First-principles data

all-amorphous ZrO2-on-Al2O3 stack, O vacancy (charge -2; 4.2 Å into the amorphous ZrO2 from the interface; nearest its centre are Zr at 2.0 Å, Zr at 2.1 Å and O at 2.2 Å) in a stack; PBEsol on HSE06 geometries (remark: atoms' shifts narrowly missed their lab check; one small model of the interface); initial-state Zr 3d binding-energy shift caused by the defect (one atom 2.9 Å from the defect's centre): -0.44 eV; initial-state O 1s binding-energy shift caused by the defect (one atom 3.0 Å from the defect's centre): -0.20 eV; initial-state O 1s binding-energy shift caused by the defect (one atom 3.1 Å from the defect's centre): -0.06 eV; initial-state O 1s binding-energy shift caused by the defect (one atom 3.2 Å from the defect's centre, the 3rd highest in value of 3 sorts there): -0.26 eV; initial-state O 1s binding-energy shift caused by the defect (one atom 3.2 Å from the defect's centre, the 2nd highest in value of 3 sorts there): -0.18 eV; initial-state O 1s binding-energy shift caused by the defect (one atom 3.2 Å from the defect's centre, the highest in value of 3 sorts there): -0.06 eV